First-principles data

A Ta substitutional (TaSb) in rhombohedral Sb in R-3m (1 out of 54) was studied in r²SCAN-L, where its D(E) averaged from about 0.4 eV below to about 0.4 eV above E<sub>F</sub> equals 0.276 states/eV per atom. Within DFT-PBEsol, lithium azide (LiN<sub>3</sub>) in C2/m is found to have a calculated minimum direct band gap of 4.120 eV. Within DFT-PBEsol, Tl<sub>2</sub>MnSnCl<sub>6</sub>(11-20) in R-3 (7.4 Å slab) (remark: not the ground state) is found to have a net magnetization of 0.50 μB per atom. Within DFT-PBEsol, HfZrSi<sub>2</sub>O<sub>8</sub> in I-4 (remark: doubtful) is found to have an electron effective mass of 6.39 m₀.